DFT results

Sb2S3 (antimony trisulfide) (Pnma, orthorhombic), scheme: MBD-FI, parts: chains by HSE06+TS (on r2SCAN+D3's structures) => interchain binding energy (HSE06+TS) 387 meV/Å